Mg substituting for Al (site 1 of 3) in GaAl5As4Sb2 (P2) (1 in 10) was studied in r2SCAN+SOC (remark: doubtful: it includes the strain energy of another functional's geometry), where its substitution energy E_sub equals 0.5 eV.
Within PBEsol, the point defect Ag_Pd (site 1 of 4) in tetragonal Al₂BiPd₉ (P4/mmm, no. 123) (substituted fraction x = 1/36) is found to have a substitution energy E_sub of 0.7 eV.
Ce substituting for La in CaLa2CoBi (P2/m) (1 in 12) was studied in r2SCAN (remark: doubtful), where its substitution energy E_sub equals -0.3 eV.
Within HSE06, the point defect Zn_Al (3-fold site) in π-Al₉FeMg₃Si₅ (substituted fraction x = 1/18) (remark: doubtful: it includes the strain energy of another functional's geometry) is found to have a substitution energy E_sub of 0.3 eV.
Within PET-OMat-S (machine-learned potential), the point defect Ru_Co (next to 8 Co) in rhombohedral Co₅Fe₃ (R3̄m, no. 166) (substituted fraction x = 1/20) is found to have a substitution energy E_sub of 0.7 eV.
The point defect Al_Si (next to 9 Si, 4 Ti and 1 W) in orthorhombic Si₈Ti₃W (C222, no. 21) (substituted fraction x = 1/16) was studied in r2SCAN, where its substitution energy E_sub equals 0.0 eV.
The point defect Se_Cd in chalcopyrite As₂CdSi (substituted fraction x = 1/10) was studied in MACE-MPA-0 (machine-learned potential), where its substitution energy E_sub equals 1.5 eV.
Within r2SCAN+rVV10, Sb substituting for Bi in Bi2OS2 (Ibam) (1 in 12) is found to have a substitution energy E_sub of 0.2 eV.
The point defect Ir_Rh in tetragonal CdO₄Rh₂ (I4₁/amd, no. 141) (substituted fraction x = 1/8) was studied in PBEsol, where its substitution energy E_sub equals 0.8 eV.
Within BEEF-vdW, the point defect Si_Sb in tetragonal BaSb₂Zn₂ (I4/mmm, no. 139) (substituted fraction x = 1/10) (remark: doubtful: it includes the strain energy of another functional's geometry) is found to have a substitution energy E_sub of 0.9 eV.
The point defect Rh_Sc in AlO₃Sc perovskite (substituted fraction x = 1/8) was studied in r2SCAN, where its substitution energy E_sub equals 8.6 eV.
The point defect N_O (site 2 of 3) in orthorhombic HfO₈Ti₃ (Immm, no. 71) (substituted fraction x = 1/32) was studied in HSE06, where its substitution energy E_sub equals 5.1 eV.
Within PBEsol, the point defect Ag_Cu in monoclinic CuFHO (P2₁/c, no. 14) (substituted fraction x = 1/8) is found to have a substitution energy E_sub of 1.2 eV.
Within MACE-MPA-0 (machine-learned potential), the point defect In_Cr in cubic CrIr₃ (Pm3̄m, no. 221) (substituted fraction x = 1/8) is found to have a substitution energy E_sub of 1.2 eV.
Li substituting for Mg in MgCuIn4 (I4/mcm) (1 in 4) was studied in SevenNet-l3i5 (machine-learned potential), where its substitution energy E_sub equals -0.4 eV.
Re substituting for Fe (site 1 of 2) in 6H-BaFeO3 (P63/mmc) (1 in 6) was studied in r2SCAN+rVV10 (remark: doubtful: it includes the strain energy of another functional's geometry), where its substitution energy E_sub equals -1.6 eV.
The point defect Mg_Ti in C15 Co₂Ti (substituted fraction x = 1/8) was studied in SOGGA11, where its substitution energy E_sub equals 0.8 eV.
Within HSE06, Fe substituting for Pd in TiPd2 (I4/mmm) (1 in 18) (remark: doubtful: it includes the strain energy of another functional's geometry) is found to have a substitution energy E_sub of 1.2 eV.
The point defect Sc_Ba in monoclinic Ba₂LaNbO₆ (C2/m, no. 12) (substituted fraction x = 1/6) was studied in r2SCAN+D3(BJ)-ATM, where its substitution energy E_sub equals 1.5 eV.
The point defect As_Si in CrB-type SiY (substituted fraction x = 1/16) was studied in HSE06 (remark: doubtful: it includes the strain energy of another functional's geometry), where its substitution energy E_sub equals -0.6 eV.
The point defect Pt_Si in orthorhombic MgN₂Si (substituted fraction x = 1/8) was studied in PET-OMat-S (machine-learned potential), where its substitution energy E_sub equals 7.9 eV.
Within PET-OMat-S (machine-learned potential), the point defect Te_Al in chalcopyrite AlCuS₂ (substituted fraction x = 1/8) is found to have a substitution energy E_sub of 4.3 eV.
Within r2SCAN, the point defect Zn_Cu in tetragonal AlCu₂InS₄ (I4̄2m, no. 121) (substituted fraction x = 1/8) is found to have a substitution energy E_sub of 0.5 eV.
Within PBEsol, the point defect Ag_Au (12-fold site) in tetragonal AlAu₅Mg (P4/mmm, no. 123) (substituted fraction x = 1/20) is found to have a substitution energy E_sub of 0.2 eV.